{"formula": "the reaction HCOOH* → COOH* + H* on Mo(321) precovered with 2.4 (Cp) per nm²", "case": "1.67 nm² cell", "xc": "harmonic transition-state theory on rev-vdW-DF2", "remark": "this method missed its lab check on clean surfaces' barriers; the layer has a lower arrangement that the search missed; the barrier may be far too high, as the path may not begin at the reactant's lowest pose", "log10 of the forward rate constant in s⁻¹ (200 °C)": 7.0, "log10 of the forward rate constant in s⁻¹ (300 °C)": 8.1, "log10 of the forward rate constant in s⁻¹ (400 °C)": 8.8, "log10 of the backward rate constant in s⁻¹ (300 °C, per site at unit coverages)": 4.5}
{"formula": "dissociation of Ir(acac)3* into Ir(acac)2* and acac* on Ir(211) with 2.2 preadsorbed B atoms per nm²", "case": "1.82 nm² cell, acac: acetylacetonate", "xc": "harmonic transition-state theory on optB88-vdW//rev-vdW-DF2", "remark": "the same calculation in rev-vdW-DF2 missed its lab check on clean surfaces' barriers; DFT didn't follow the whole path; may be too fast, as any rise to the separated fragments isn't counted", "log10 of the forward rate constant in s⁻¹ (200 °C)": 5.1, "log10 of the forward rate constant in s⁻¹ (300 °C)": 6.3, "log10 of the forward rate constant in s⁻¹ (400 °C)": 7.1, "log10 of the reaction probability per collision from the gas (300 °C)": 0.0}
{"formula": "CCCHO(a) → CHCC(a) + O(a) on the Rh(100) facet", "xc": "harmonic transition-state theory on optB88-vdW//rev-vdW-DF2", "remark": "the same calculation in rev-vdW-DF2 missed its lab check on barriers", "log10 of the forward rate constant in s⁻¹ (200 °C)": 0.7, "log10 of the forward rate constant in s⁻¹ (300 °C)": 2.9, "log10 of the forward rate constant in s⁻¹ (400 °C)": 4.4, "log10 of the backward rate constant in s⁻¹ (300 °C, per site at unit coverages)": 6.0}
{"formula": "the reaction CCO* → CO* + C* on Al/Ru-terminated RuAl(110)", "xc": "harmonic transition-state theory on r²SCAN+rVV10//rev-vdW-DF2", "remark": "the same calculation in rev-vdW-DF2 missed its lab check on barriers; the slab's lower magnetic state isn't used", "log10 of the forward rate constant in s⁻¹ (200 °C)": 10.3, "log10 of the forward rate constant in s⁻¹ (300 °C)": 10.8, "log10 of the forward rate constant in s⁻¹ (400 °C)": 11.2, "log10 of the backward rate constant in s⁻¹ (300 °C, per site at unit coverages)": -1.3}
{"formula": "surface reaction HCOOH* → HCOO* + H* over Ru(0001) at a Me-amd coverage of 3.1 per nm²", "case": "1.59 nm² cell, Me-amd: N,N'-dimethylacetamidinate", "xc": "harmonic transition-state theory on r²SCAN+rVV10//rev-vdW-DF2", "remark": "the same calculation in rev-vdW-DF2 missed its lab check on clean surfaces' barriers", "log10 of the forward rate constant in s⁻¹ (200 °C)": 13.0, "log10 of the forward rate constant in s⁻¹ (300 °C)": 13.1, "log10 of the forward rate constant in s⁻¹ (400 °C)": 13.1, "log10 of the backward rate constant in s⁻¹ (300 °C, per site at unit coverages)": 1.0}
{"formula": "reaction cyclo[CCCH2CCHCHCHCH]* → CH2CCHCHCHCHCC* on Al/Cu-terminated θ-CuAl2(101)", "xc": "harmonic transition-state theory on r²SCAN+rVV10//rev-vdW-DF2", "remark": "the same calculation in rev-vdW-DF2 missed its lab check on barriers", "log10 of the forward rate constant in s⁻¹ (200 °C)": 2.1, "log10 of the forward rate constant in s⁻¹ (300 °C)": 4.3, "log10 of the forward rate constant in s⁻¹ (400 °C)": 5.8, "log10 of the backward rate constant in s⁻¹ (300 °C)": 4.1}
{"formula": "surface reaction AlH(CH3)Cl_ads → AlHCl_ads + CH3_ads on NiAl(100), Al termination", "xc": "harmonic transition-state theory on optB88-vdW//rev-vdW-DF2", "remark": "the same calculation in rev-vdW-DF2 missed its lab check on barriers", "log10 of the forward rate constant in s⁻¹ (200 °C)": 7.2, "log10 of the forward rate constant in s⁻¹ (300 °C)": 8.2, "log10 of the forward rate constant in s⁻¹ (400 °C)": 8.8, "log10 of the backward rate constant in s⁻¹ (300 °C, per site at unit coverages)": 6.1, "log10 of the reaction probability per collision from the gas (300 °C)": 0.0}
{"formula": "reaction Cu(vtms)* → Cu* + vtms* on Al/Cu-terminated η2-CuAl(001) (axes b < c < a)", "case": "vtms: vinyltrimethylsilane, SiC5H12", "xc": "harmonic transition-state theory on r²SCAN+rVV10//rev-vdW-DF2", "remark": "the same calculation in rev-vdW-DF2 missed its lab check on barriers; DFT didn't follow the whole path", "log10 of the forward rate constant in s⁻¹ (200 °C)": 6.8, "log10 of the forward rate constant in s⁻¹ (300 °C)": 7.8, "log10 of the forward rate constant in s⁻¹ (400 °C)": 8.4, "log10 of the backward rate constant in s⁻¹ (300 °C, per site at unit coverages)": 10.1}
{"formula": "POF3(a) → PF2O(a) + F(a) on the Pt(111) facet", "xc": "harmonic transition-state theory on r²SCAN+rVV10//rev-vdW-DF2", "remark": "the same calculation in rev-vdW-DF2 missed its lab check on barriers; the saddle is mainly another motion than the bond's breaking", "log10 of the forward rate constant in s⁻¹ (200 °C)": 5.0, "log10 of the forward rate constant in s⁻¹ (300 °C)": 6.0, "log10 of the forward rate constant in s⁻¹ (400 °C)": 6.7, "log10 of the backward rate constant in s⁻¹ (300 °C, per site at unit coverages)": 6.8, "log10 of the reaction probability per collision from the gas (300 °C)": -5.6}
{"formula": "Al(C2H5)2* + NiCl2* -> Al(C2H5)2Cl* + NiCl* on Al-terminated Ni2Al3 (10-11)", "xc": "harmonic transition-state theory on optB88-vdW//rev-vdW-DF2", "remark": "the same calculation in rev-vdW-DF2 missed its lab check on barriers; the saddle is only one stage's, and another may be higher; DFT didn't follow the whole path", "log10 of the forward rate constant in s⁻¹ (200 °C, per site at unit coverages)": 8.3, "log10 of the forward rate constant in s⁻¹ (300 °C, per site at unit coverages)": 9.2, "log10 of the forward rate constant in s⁻¹ (400 °C, per site at unit coverages)": 9.8, "log10 of the backward rate constant in s⁻¹ (300 °C, per site at unit coverages)": 7.1}